According to HSE06//r²SCAN+rVV10, initially bare InP(110), after adsorbing 8.2 F per nm² (1.47 nm² cell) (remark: a rebuilt layer, which a real surface needn't reach; r2SCAN+rVV10 missed its lab check on level shifts) has a valence band edge of the top half of the slab, referenced to the vacuum level of -6.83 eV and an E_LUMO − E_vac for the upper half of the slab of -4.89 eV.
According to PBEsol ΔSCF on r²SCAN+rVV10 geometries, a C atom (in C2H5; bonded to 3 H and C; one of 2 alike) of reacted AlEt3 (split into C2H5Al (on Co and Si) and 2 × C2H5 (on Si)) on adsorbate-free CoSi2(111) cut to expose an intact Si-Co-Si sandwich layer (0.91 nm⁻² coverage) (remark: not checked against measurements; other products may be lower) has a core-level C 1s binding-energy shift (relative to C bonded to 3 H and C in gaseous AlEt3, after adding the adsorbate-free surface's work function) of -0.97 eV.
At the r²SCAN level, interstitial hydrogen complexed with a missing gallium atom (H(i)–v(Ga)) in beta-gallium oxide in C2/m, No. 12 (lowest-energy structure taken separately for each charge) (remark: not checked against measurements) shows a lowest principal value of the elastic dipole tensor for q = -2, E_F = E_VBM (positive = expansive) of -14.3 eV, a median eigenvalue of P_ij for q = -2 and E_F = E_v (positive = lattice expansion) of 4.2 eV and a largest elastic dipole eigenvalue at charge -2, Fermi energy at the valence-band maximum (positive if the lattice expands) of 7.7 eV.
According to rev-vdW-DF2, Mo self-diffusion along the metastable form of the coincidence interface of Mo(110) with two sheets of graphene (16:22 interface supercell, layers twisted by 6.2°, graphene lattice strained -0.1% and -2.6%) (remark: the same calculation in r2SCAN missed its lab check; an idealized interface; the clean interface may be only metastable) has a Mo vacancy migration energy along [-111] of 1.51 eV, a Mo vacancy migration energy along [1-12] of 1.51 eV, a Mo self-interstitial migration energy along [-111] of 0.83 eV and a Mo self-interstitial migration energy along [1-12] of 0.83 eV.